Crystal  System  Functional  Remark  Result
amorphous ternary oxide containing indium and gallium in a mole ratio of 3 to 1  In atom (bonded to 6 O; 3.27 Å from the defect) at an O vacancy holding two H (charge +2; as one H on metal and a hydroxyl; the missing O was bonded to 2 In and 2 Ga; nearest metals Ga at 1.8 Å, In at 2.4 Å, Ga at 2.4 Å, In at 2.4 Å and Ga at 3.4 Å)  LAK on r2SCAN geometries  such values missed their lab check, which had only other elements; a learned potential made the glass  quadrupole coupling constant C_Q of ¹¹⁵In 258 MHz
amorphous mixed oxide of indium, gallium and zinc in the atomic proportions 1:2:1  In atom (bonded to 5 O at 2.05 to 2.28 Å), defect-free, quenched sample 7  DFT (r2SCAN)  such values missed their lab check, which had only other elements; a learned potential made the glass  quadrupole coupling constant C_Q of ¹¹⁵In -84 MHz; quadrupole asymmetry parameter η 0.30